First-principles data

RbNa7Co2O6 (space group C2/m)
functional: r²SCAN
largest spin moment on one atom: 2.510 μB